DFT results

Compound	Space group	Case	Functional	Result	expt.
FeMoF6	P4122	-	r2SCAN+U	shear modulus 28 GPa; Young's modulus 71 GPa	-
CsFeO2	P4_2/mnm	-	r2SCAN+U, by a search for non-collinear orders	net moment with spins free to turn 0.00 μB per formula unit	-
ScAl2N3	I4cm	-	DFT-r2SCAN	density 3.43 g/cm³; energy above competing phases 163 meV/atom; cohesive energy 5.91 eV/atom	-
Bi2AlO5	Cc	-	r2SCAN+rVV10	formation energy -1.85 eV per atom	-
Li3NbO3	Pmn21	-	DFT-r2SCAN	volume 9.2 Å³ per atom	-
Y2TiO5	P2_1/c	NSP calculation	DFT-r2SCAN	volume 12.3 Å³ per atom	-
SrF2	P4/nmm	-	DFT-r2SCAN	density 4.63 g/cm³; energy above competing phases 81 meV/atom; cohesive energy 5.34 eV/atom	SrF2 (Fm-3m): density 4.24 g/cm³ (theoretical full density), cohesive energy 5.28 eV per atom (heats of formation)
CoRu2	P-3m1	-	DFT-PBEsol	formation energy 0.07 eV per atom	-